| Compound | Symmetry | System | Method | Result |
|---|---|---|---|---|
| TaMoS2Te2 | P3m1, #156 | 3 GPa | rev-vdW-DF2 | N(E) within ~0.2 eV of EF 0.628 states/eV per atom |
| PdNi | P-6m2, #187 | - | LDA | N(E) within ~0.2 eV of EF 2.055 states/eV per atom; average Fermi velocity 1.932 10⁵ m/s; spin polarization near the Fermi level -80.92 %; maximum local spin moment 0.821 Bohr magnetons |
| Li2Ca | Fd-3m, #227 | - | LDA | N(E) within ~0.2 eV of EF 0.902 states/eV per atom |
| Te | Pm-3m | at 4 GPa | r²SCAN | N(E) within ~0.2 eV of EF 0.510 states/eV per atom; average Fermi velocity 16.73 10⁵ m/s |
| Li3In | Fm-3m, #225 | - | GGA-PBE | N(E) within ~0.2 eV of EF 0.395 states/eV per atom; average Fermi velocity 8.514 10⁵ m/s |
| half-Heusler LuAuSn | - | uniaxial [001] strain of +1.6% | GGA-PBE | N(E) within ~0.2 eV of EF 0.082 states/eV per atom; strain energy 1.691 meV per atom; uniaxial stress (+ tensile, − compressive) 1.378 GPa |
| TiBiFe2O6 | R3, #146 | - | vdW-DF-C09 | N(E) within ~0.2 eV of EF 0.809 states/eV per atom; spin polarization near the Fermi level 18.72 %; maximum local spin moment 3.658 Bohr magnetons |
| D022 TaAl3 | - | - | GGA-PBEsol | N(E) within ~0.2 eV of EF 0.158 states/eV per atom; average Fermi velocity 3.522 10⁵ m/s |